DFT results

[DFT (PBEsol)] hexagonal Rb3Sb, +2.4% (0001) biaxial strain: perpendicular strain ε_⊥ along the (0001) normal = -0.625 %
[DFT (PBE)] PdCr2RuP4 (space group P-3m1), +1.2% (0001) biaxial strain: perpendicular strain ε_⊥ along the (0001) normal = -1.178 %
[DFT (PBE)] Cu2GaAlO4 (space group P-3m1), +2% (0001) biaxial strain: perpendicular strain ε_⊥ along the (0001) normal = -0.741 %
[DFT (PBEsol)] CuNi3In2 (space group P-6m2), -1% biaxial strain in the (0001) plane (remark: doubtful): perpendicular strain ε_⊥ along the (0001) normal = 0.758 %
[rev-vdW-DF2] Sc2Ge2Te5 (space group P-3m1), +2.4% (0001) biaxial strain: perpendicular strain ε_⊥ along the (0001) normal = -1.732 %
[DFT (PBE)] ZrRuSi (space group P-62m), -3% (0001) biaxial strain: perpendicular strain ε_⊥ along the (0001) normal = 3.456 %
[PBE+D3(BJ)] HfSn3Se8 (space group P-3m1), -2.4% (0001) biaxial strain: perpendicular strain ε_⊥ along the (0001) normal = 2.224 %
[PBE+D3(BJ)] Mo4S5Se3 (space group P3m1), +1.2% biaxial strain in the (0001) plane: perpendicular strain ε_⊥ along the (0001) normal = -0.428 %
[DFT (PBE)] YScInN3 (space group P-3m1), +1% biaxial strain in the (0001) plane: perpendicular strain ε_⊥ along the (0001) normal = -0.491 %
[DFT (PBEsol)] Sn2SiGe3 (space group P3m1), -1% (0001) biaxial strain: perpendicular strain ε_⊥ along the (0001) normal = 0.488 %
[DFT (PBE)] La2NiZnS6 (space group R-3), +2% (0001) biaxial strain: perpendicular strain ε_⊥ along the (0001) normal = -2.317 %
[DFT (PBEsol)] Chevrel-phase BaMo6S8, +0.8% (0001) biaxial strain: perpendicular strain ε_⊥ along the (0001) normal = -0.272 %
[r2SCAN meta-GGA] Ga4Br7 (space group R-3m), -0.75% (0001) biaxial strain: perpendicular strain ε_⊥ along the (0001) normal = 0.220 %
[DFT (PBEsol)] GaAlB2N4 (space group P3m1), -3% biaxial strain in the (0001) plane: perpendicular strain ε_⊥ along the (0001) normal = 0.860 %
[DFT (PBE)] CuGaS2 (space group P3m1), -1.5% (0001) biaxial strain: perpendicular strain ε_⊥ along the (0001) normal = 0.860 %
[DFT (PBEsol)] ordered Zr0.5Ti0.5N (space group P-6m2), -1.5% (0001) biaxial strain: perpendicular strain ε_⊥ along the (0001) normal = 0.751 %
[DFT (PBEsol)] 2H-AgCoO2 (space group P63/mmc), +0.75% (0001) biaxial strain: perpendicular strain ε_⊥ along the (0001) normal = -0.471 %
[rev-vdW-DF2] h-BN (space group P63/mmc), -3% (0001) biaxial strain: perpendicular strain ε_⊥ along the (0001) normal = -0.518 %
[DFT (PBE)] Ti2Cr2AlN3 (space group P63mc), -4.5% (0001) biaxial strain: perpendicular strain ε_⊥ along the (0001) normal = 2.972 %
[DFT (PBE)] Si2CGe (space group R3m), +0.8% biaxial strain in the (0001) plane: perpendicular strain ε_⊥ along the (0001) normal = -0.518 %
[DFT (PBEsol)] Ta3AlC2 (space group P63/mmc), +1% biaxial strain in the (0001) plane: perpendicular strain ε_⊥ along the (0001) normal = -0.694 %
[DFT (PBE)] ordered MnSe0.5Te0.5 (space group P-6m2), -0.8% (0001) biaxial strain: perpendicular strain ε_⊥ along the (0001) normal = 0.620 %
[DFT (PBE)] BiMn2ScO6 (space group R3), -0.8% (0001) biaxial strain: perpendicular strain ε_⊥ along the (0001) normal = 0.944 %
[PBE+D3(BJ)] In2S3 (space group R-3m), -0.75% biaxial strain in the (0001) plane: perpendicular strain ε_⊥ along the (0001) normal = 0.659 %
[r2SCAN meta-GGA] SnSi11 (space group P3m1), -0.75% (0001) biaxial strain: perpendicular strain ε_⊥ along the (0001) normal = 0.239 %
[DFT (PBE)] Ga2NP (space group P3m1), +2% (0001) biaxial strain: perpendicular strain ε_⊥ along the (0001) normal = -0.850 %
[DFT (PBE)] Na3ClI2 (space group P-3m1), +1.5% (0001) biaxial strain: perpendicular strain ε_⊥ along the (0001) normal = -1.199 %
[rev-vdW-DF2] PbBrI (space group P3m1), +1.6% biaxial strain in the (0001) plane: perpendicular strain ε_⊥ along the (0001) normal = -1.838 %
[DFT (PBEsol)] Hf5CN4 (space group R-3m), -2.4% (0001) biaxial strain: perpendicular strain ε_⊥ along the (0001) normal = 2.043 %
[DFT (PBEsol)] ordered Cd0.75Zn0.25Se (space group P3m1), -2.25% (0001) biaxial strain: perpendicular strain ε_⊥ along the (0001) normal = 1.870 %
[r2SCAN+D3(BJ)] ordered In0.5Ga0.5S (space group P63mc), -1.5% (0001) biaxial strain: perpendicular strain ε_⊥ along the (0001) normal = 0.978 %
[DFT (PBE)] SbFeNi2O6 (space group R3), -1% biaxial strain in the (0001) plane: perpendicular strain ε_⊥ along the (0001) normal = 1.055 %